Calculated properties

According to DFT-HSE06, Co4SnSb12 (space group Im-3) (r2SCAN structure) has a ρ₀λ product (constant mean free path approximation) of 27.2 ×10⁻¹⁶ Ω m².
At the RPBE level, AgCd (space group Pm-3m) (remark: not checked against measurements; the lattice has imaginary phonons at 295 K in one or more functionals) shows a ρ₀λ product (constant mean free path approximation) of 9.43 ×10⁻¹⁶ Ω m².